Computed values

Crystal; Symmetry; Case; Method; Electron affinity [eV]
barium indate (100); Pmm2; outermost layer Ba₂O₂, subsurface In₂O₃, from the bulk band edges; HSE; 1.38
Na5MnO4; Pmn21; (100) surface, ending in Na over Na and O, from the bulk band edges; HSE; 0.93
spinel FeRh₂S₄ (111); -; outermost layer Rh, subsurface Fe, from the bulk band edges; r²SCAN; 3.67
BaCaMgF₆ (101̄0); P3̄1c; outermost layer Ca (out of CaMg), subsurface 2 F, 2 F, Mg (out of CaMg) and 2 F, from the bulk band edges; r²SCAN; -0.10